Calculated properties

clean Si(100)-p(2×2) surface with asymmetric dimers, C atom (bonded to O and Co; one of 2 alike) of intact adsorbed Co(CO)3(NO), coverage 0.85 per nm² | r2SCAN ΔSCF on r2SCAN+rVV10 geometries (remark: not checked against measurements) | initial-state part of the C 1s shift (relative to C bonded to O and Co in gaseous Co(CO)3(NO)) 0.10 eV
pristine Ru(0001), C atom (in C10H24N3W; bonded to 3 H and C; one of 6 alike) of reacted W(NtBu)2(NMe2)2 (split into C10H24N3W (on Ru) and C2H6N (on Ru)), coverage 0.63 per nm² | r2SCAN ΔSCF on r2SCAN+rVV10 geometries (remark: not checked against measurements; other products may be lower) | initial-state part of the C 1s shift (relative to C bonded to 3 H and C in gaseous W(NtBu)2(NMe2)2, after adding the adsorbate-free surface's work function) 1.80 eV